DFT results

According to r2SCAN+rVV10, an unsupported (100) film of bct (P42/mnm) ZnO, 6 cation layers thick (2×1 slab with HF adsorbed on both sides, 2 per 36 Å² on each, indexed to a 5.5 × 5.5 × 3.3 Å cell) (remark: not checked against measurements) has a mean bond length of O bound to 4 cations (at the surface) of 1.97 Å, a mean Bader charge of O bound to 4 cations (at the surface) of -1.27 e, a mean bond length of H2O bound to 1 cation (at the surface) of 2.01 Å and a mean Bader charge of H2O bound to 1 cation (at the surface) of 0.06 e.

At the r2SCAN on r2SCAN+rVV10 geometries level, the adsorbed product of the step O-Sn(NMe2)3* + H2O → O-Sn(NMe2)2(OH)* + HNMe2 (earlier: Sn(NMe2)4 binds at O-H and loses NMe2 as HNMe2) on amorphous InGaZnO4 with 6.9 OH per nm² (coverage 0.86 per nm²) (remark: one small patch, and a learned potential made the glass; the surface is metastable, as it has a lower form; the product may have lower forms) shows a shift of the vacuum level by the adsorbate (relative to the adsorbate-free surface) of 0.32 eV.

According to HSE06 ΔSCF on r2SCAN geometries, a metal with a share of the trapped electrons at an O vacancy (charge 0) in a-InGaZnO (In:Ga:Zn = 5:1:6) (remark: not checked against measurements; a learned potential made the glass; some sites may ionize in a larger cell; some sites include a lasting rearrangement of the glass) has a core-level Zn 2p binding-energy shift (relative to its element's mean in the defect-free film, lowest of 9 sites where that is Zn) of -0.31 eV, a core-level Zn 2p binding-energy shift (relative to its element's mean in the defect-free film, highest of 9 sites where that is Zn) of 0.54 eV and a scatter (1σ) of the core-level Zn 2p binding-energy shift (over 9 sites where that is Zn) of 0.29 eV.

According to DFT-PBEsol, Br migration by the interstitial mechanism in wurtzite BeO (P63mc) (path: the lowest for long-range travel within one plane, charge +1) (remark: a rival form or path lies close; not checked against measurements) has a lowest principal value of the saddle's elastic dipole less the ground state's orientation average (positive if it expands the crystal) of -8.2 eV, a middle principal value of the saddle's elastic dipole less the ground state's orientation average (positive if it expands the crystal) of -0.3 eV and a highest principal value of the saddle's elastic dipole less the ground state's orientation average (positive if it expands the crystal) of 4.8 eV.

At the HSE06 ΔSCF on r2SCAN geometries level, the silicon-tantalum pair (Si_{Hf}–Ta_{Hf}) in monoclinic hafnium dioxide (P2_1/c) (charge +1, atom: Si with 4 O at 1.64 to 1.72 Å, part of the defect) (remark: such values missed their lab check; the frozen core may make Si's shifts 10 to 20% too large) shows a core-level Si 2p binding-energy shift (relative to Si on Hf's site at charge 0) of 0.13 eV.

At the r2SCAN+rVV10 level, polar orthorhombic (Pca21) Hf0.5Zr0.5O2 with Sc on 6.25% of the cation sites and H on 3.12% of the anion sites (stress-free, one quasi-random Hf15Zr15Sc2O62H2 cell, uniform polarization reversal with oxygen crossing the cation planes, through Pbcm) shows a volume per cation site (at the transition state) of 32.68 Å³ and a theoretical band gap (at the transition state) of 4.7 eV.

At the optB86b-vdW on r2SCAN geometries level, a lanthanum substitutional on silicon in tantalum disilicide (P6_222) (remark: not checked against measurements) shows a solution energy (against bulk La and bulk Si) of 4.68 eV.

At the r2SCAN with semicore states level, an O atom (bonded to 1 In and 2 Ga at 1.85 to 2.23 Å) in a-InGaZnO (In:Ga:Zn = 1:2:1) (quenched structure 6, no defects) (remark: such values missed their lab check; a learned potential made the glass) shows a quadrupole coupling C_Q of ¹⁷O of -3.82 MHz.

At the r2SCAN-D4//ωB97X-D3(BJ) level, gaseous Ti(CH2Ph)Cl3 (name: (benzyl)trichlorotitanium) (remark: not checked against measurements) shows a vertical ionization energy of 8.30 eV, an adiabatic ionization energy of 7.96 eV, a vertical electron affinity of 1.57 eV, an adiabatic electron affinity of 2.08 eV and an anion vertical detachment energy of 2.35 eV.

According to r2SCAN+rVV10, layered hexagonal AlN co-doped with 16.7 cat% Zn and 16.7 cat% Zr, held flat (film constrained in plane to the (0001) net of the wurtzite phase, equibiaxial strain +1%, alloy modeled by one Al32Zn8Zr8N48 SQS) (remark: not checked against measurements) has an energy relative to the wurtzite film of 253.5 meV per formula unit.

According to rev-vdW-DF2 with HSE06 band edges, an indium substitutional on gallium in ordered Ga0.875Al0.125As (F-43m) (ordered alloy, Wyckoff 24g, coordinated by 4 As at an average 2.46 Å, chemical potentials set to the elemental phases (all Δμ = 0)) (remark: not checked against measurements) has a formation energy with Fermi level in mid gap of 0.50 eV and a most stable charge with Fermi level in mid gap of 0.00 e.

At the DD-r2SCAN level, Mg on Ga's site next to O on As's site in zinc-blende GaAs (F-43m) (in its lowest form at each charge) shows a relaxation volume (charge 0) of -10.3 Å³, a slope of the formation energy with tensile biaxial strain in the (001) plane (charge 0, minimum over orientations) of 41 meV/%, a slope of the formation energy with tensile biaxial strain in the (001) plane (charge 0, maximum over orientations) of 84 meV/%, a slope of the formation energy with tensile strain under uniaxial stress along [110] (charge 0, minimum over orientations) of -8 meV/% and a slope of the formation energy with tensile strain under uniaxial stress along [110] (charge 0, maximum over orientations) of 76 meV/%.